First-principles data

## strontium peroxide (Cmcm, #63), -3% axial strain along [100] at fixed cross-section
DFT-r2SCAN results
⟨d_NN⟩: 1.817 Å
minimum first-shell distance around O: 1.493 Å
longest O bond length in the first coordination shell: 1.493 Å

## PbGe8Si3 (P3m1), +0.75% shear strain between [1-100] and [11-20]
DFT-r2SCAN results
⟨d_NN⟩: 2.444 Å
minimum first-shell distance around Si: 2.397 Å
longest Si bond length in the first coordination shell: 2.572 Å